DFT results

Within PBEsol, RuB2 [Pmmn] (-1.6% uniaxial strain along [100]) (remark: without LO-TO splitting) is found to have a highest Γ-point phonon frequency of 849 1/cm.
Within PBEsol, VC [Fm-3m] (on the lattice of NbC) (remark: without LO-TO splitting) is found to have a highest Γ-point phonon frequency of 309 1/cm.
Within SevenNet-l3i5 (machine-learned potential), AgInSnO4 [Pmc21] (remark: without LO-TO splitting) is found to have a highest Γ-point phonon frequency of 599 1/cm.
hexagonal HfSiC2 [P63mc, No. 186] was studied in PET-MAD-S 1.6 (machine-learned potential) (remark: without LO-TO splitting), where its highest Γ-point phonon frequency equals 891 1/cm.